Simulation summary

Within GGA-PBEsol, the band of the O-H stretch of hydrogen-bonded OH bonded to two Al (one mode per cell) at the reacting site after the step O-MoF5* + H2O → O-MoF4(OH)* + HF (earlier: MoF6 binds at O-H and loses F as HF) on hydroxylated α-Al2O3(0001) surface with 15.3 bridging OH groups per nm² (A_cell = 1.4 nm²) (remark: the product may have lower forms) is found to have a mean length of the bonds involved in the stretch of 0.976 Å. The band of the Ti-F stretch of F bonded to Ti (mixed with the motion of the slab's own bonds; one mode per cell) on fluorinated rutile TiO2(110), with 5.2 terminal F and 5.2 bridging F per nm² (A_cell = 1.1 nm²) was studied in rev-vdW-DF2 (remark: one of several forms of this termination), where its mean length of the bonds involved in the stretch equals 1.765 Å. The band of the less bonded N-H stretch of hydrogen-bonded NH2 bonded to Ga (3 modes per cell) on GaN(0001) with NH3 on one quarter of the topmost Ga atoms and NH2 on all the others (A_cell = 1.0 nm²) was studied in r2SCAN+rVV10 (remark: the slab has an unscreened polarization field), where its mean length of the bonds involved in the stretch equals 1.017 Å, its longitudinal Cartesian force constant between the bonded atoms equals 39.7 eV/Å² and its H···N hydrogen-bond length equals 2.34 Å. The band of the Zn-S stretch of SH bonded to Zn (2 modes per cell) on ZnS(110) (B3 structure) with a partially dissociated H2S layer (1:1 with surface Zn, one-third present as SH + H) (A_cell = 1.2 nm²) was studied in r2SCAN+rVV10, where its mean length of the bonds involved in the stretch equals 2.287 Å, its longitudinal Cartesian force constant between the bonded atoms equals 6.0 eV/Å² and its weight of the assigned motion in the band equals 76 %. Within r2SCAN+rVV10, the band of the antisymmetric Hf-O stretch of O bonded to four Hf (mixed with the skeletal bend at Hf bonded to two Cl and three O; skeletal bend at Hf bonded to six O; one mode per cell) at the reacting site before the step (O)2HfCl2* + H2O → (O)2HfCl(OH)* + HCl (earlier: HfCl4 binds at O-H and loses Cl as HCl, then the grafted group loses Cl as HCl to another O-H) on hydroxylated monoclinic HfO2(-111), with 2.3 terminal OH and 2.3 bridging OH per nm² (1.3 nm² cell) is found to have a mean length of the bonds involved in the stretch of 2.092 Å and a longitudinal Cartesian force constant between the bonded atoms of 7.3 eV/Å². The band of the Si-H stretch of SiH3 bonded to Si (the higher in wavenumber of 2 such; one mode per cell) at the reacting site after the step Si2H6(g) → Si2H5* + H* (at neighbouring atoms of two dimers in one row (bare Ge and bare Ge)) on bare Ge(001) slab with the (2×1) reconstruction (A_cell = 2.6 nm²) was studied in r2SCAN+rVV10 (remark: the product may have lower forms), where its mean length of the bonds involved in the stretch equals 1.486 Å and its longitudinal Cartesian force constant between the bonded atoms equals 16.4 eV/Å². Within GGA-PBEsol, the band of the antisymmetric Si-O stretch of O bonded to two Si (one mode per cell) at the reacting site after the step O-H* + Si(nPr)Cl3 → O-SiCl3* + C3H8 on (101)-oriented alpha-cristobalite SiO2 with 4.9 Q3 Si-OH surface sites per nm² (A_cell = 1.6 nm²) (remark: the product may have lower forms) is found to have a mean length of the bonds involved in the stretch of 1.621 Å. Within r2SCAN+rVV10, the band of the Si-C stretch of CH3 bonded to Si (mixed with the skeletal bend at Si bonded to C and three N; rock of CH3 bonded to Si; the lower in wavenumber of 2 such; one mode per cell) at the reacting site after the step N-H* + SiMe2(NMe2)2 → N-SiMe(NMe2)2* + CH4 on β-Si3N4(0001) covered with NH2 (6.0 nm⁻²) and NH (6.0 nm⁻²) (A_cell = 1.5 nm²) (remark: the product may have lower forms) is found to have a mean length of the bonds involved in the stretch of 1.871 Å, a longitudinal Cartesian force constant between the bonded atoms of 14.3 eV/Å² and a weight of the assigned motion in the band of 25 %. Within GGA-PBEsol, the band of the Zr-O stretch of OH bonded to Zr (3 modes per cell) on hydroxylated monoclinic ZrO2(-111) slab carrying 2.3 terminal OH groups, 2.3 bridging OH groups and 2.3 H2O molecules per square nanometer (A_cell = 1.3 nm²) is found to have a mean length of the bonds involved in the stretch of 2.123 Å. The band of the Si-H stretch of SiH bonded to three Si (one mode per cell) at the reacting site after the step GeH4(g) → GeH3* + H* (at two neighbouring top atoms (bare Si and bare Si)) on H-terminated Si(111) (apart from the reaction site) (A_cell = 1.2 nm²) was studied in GGA-PBEsol (remark: the product may have lower forms), where its mean length of the bonds involved in the stretch equals 1.509 Å. The band of the Hf-Cl stretch of Cl bonded to Hf (one mode per cell) at the reacting site after the step HfCl4 → HfCl3* + Cl* on Mo(110) with no preadsorbed species (A_cell = 1.1 nm²) was studied in rev-vdW-DF2 (remark: the product may have lower forms), where its mean length of the bonds involved in the stretch equals 2.342 Å. Within r2SCAN+rVV10, the band of the Si-H stretch of SiH bonded to Ge and two Si (one mode per cell) at the reacting site after the step SiH2Cl2(g) → SiHCl2* + H* (at the two atoms of one dimer (bare Si and bare Si)) on clean Si0.75Ge0.25(001)-2×1 (2.4 nm² cell) (remark: the product may have lower forms) is found to have a mean length of the bonds involved in the stretch of 1.492 Å and a longitudinal Cartesian force constant between the bonded atoms of 16.2 eV/Å². The band of the antisymmetric W-O stretch of O bonded to three W (the lower in wavenumber of 2 such; 8 modes per cell) on W(110), with half a layer of O in threefold hollows (2×1) (A_cell = 1.1 nm²) was studied in GGA-PBEsol, where its mean length of the bonds involved in the stretch equals 2.051 Å. Within rev-vdW-DF2, the band of the symmetric N-C stretch of CH3 bonded to N (mixed with the rock of CH3 bonded to N; 3 modes per cell) at the reacting site after the step N-H* + Hf(NMe2)4 → N-Hf(NMe2)3* + HNMe2 on AlN(10-10) fully covered with Al–NH2 and N–H groups (one adsorbate per top-layer Al or N) (A_cell = 0.9 nm²) (remark: the product may have lower forms) is found to have a mean length of the bonds involved in the stretch of 1.453 Å. The band of the Si-H stretch of SiH3 bonded to Si (3 modes per cell) at the reacting site after the step SiH2(g) + H* → SiH3* (at a surface Si atom at a step's edge; with very narrow terraces) on H-covered 4H-SiC(000-1) with bilayer steps (2.6 nm² cell) was studied in r2SCAN+rVV10 (remark: the product may have lower forms), where its mean length of the bonds involved in the stretch equals 1.490 Å and its longitudinal Cartesian force constant between the bonded atoms equals 16.2 eV/Å². Within rev-vdW-DF2, the band of the C-C stretch of CH3 bonded to C (mixed with the skeletal bend at Ru bonded to C and 9 Ru; one mode per cell) at the reacting site before the step Et* + H* → C2H6 (earlier: C2H6 dissociates at a bond to H) on Ru(0001) with no preadsorbed species (A_cell = 1.0 nm²) is found to have a mean length of the bonds involved in the stretch of 1.540 Å.